DFT results

| crystal | space group | system | functional | remark | E_surf [J/m^2] |
|---|---|---|---|---|---|
| Pb3S2Se | P-3m1, no. 164 | (10-10) surface, 11.0 Å thick | RPBE | doubtful: it includes the strain energy of another functional's geometry | 0.27 |